Computed values

LDA run on SrTiO3 perovskite with 1 Ti on Sr sites and 1 strontium vacancy per 8 f.u., lowest-energy config. found, stress σ = 0 (remark: not checked against measurements) finished: energy relative to 0.75 perovskite SrTiO3 + 0.375 rutile TiO2 = 291.9 meV per formula unit